DFT results

RPBE//rev-vdW-DF2 predicts that the reaction 2 Ni(CH2CHCH2)2(g) + 6 Al(CH3)2Cl(g) → Ni2Al3(s) + 3 Al(CH3)Cl2(g) + 21/2 C2H2(g) + 13 H2(g) (remark: this method missed its lab check, putting depositions too far uphill) has a ΔEel for the reaction of 23.37 eV, a ΔrG at 200 °C, pi = 1 bar for every gas of 9.57 eV, a ΔrG at 300 °C, pi = 1 bar for every gas of 7.31 eV and a ΔrG at 400 °C, pi = 1 bar for every gas of 5.00 eV. transition-state theory on r2SCAN+rVV10 predicts that the reaction MoOF4 → MoOF3* + F* at a full inhibitor layer of bis(dimethylamino)dimethylsilane (bound by SiMe2(NMe2)2 → SiC6H17N2* + ½ H2; 2.0 per nm²) on bare Mo(110) (1.54 nm² cell, gas at 10 Pa) (remark: not checked against measurements; the inhibitors move aside, over an unknown barrier; the product can fall back, so it assumes a further step that takes 1 s; with estimated vibrations) has a log10 of net reaction events per site per second at 250 °C, disregarding competing reactions of 1.3, a log10 of net reaction events per site per second at 400 °C, disregarding competing reactions of 1.0 and a log10 of net reaction events per site per second at 550 °C, disregarding competing reactions of 0.8. TASK predicts that V_O+NH near the interface of amorphous HfO2 on amorphous In2O3 (depth in a-HfO2 = 5.4 Å, relative to interface 1) (remark: one site in one model; a metastable level in HSE06; the passivant doesn't stay bonded at the defect; a nearby site is lower; a lower state of another sort isn't counted; includes a wider rearrangement of the stack; the same calculation in HSE06 missed its lab check) has an ε(+3/+2) − E_VBM, a-In2O3 of 0.83 eV and an ε(+2/+1) − E_VBM, a-In2O3 of 0.64 eV. DD-PBE0 predicts that fluorine incorporated in place of oxygen in the amorphous In2O3 network (at an O site with original In–O bond lengths of 2.06, 2.13, 2.21 and 2.44 Å) (remark: a learned potential made the glass; not checked against measurements; one site in one model; the ion has left its site, so it's more like an interstitial near a neutral vacancy; includes a lasting rearrangement of the glass) has a (+/-) defect level below the bottom of the conduction band of -1.08 eV.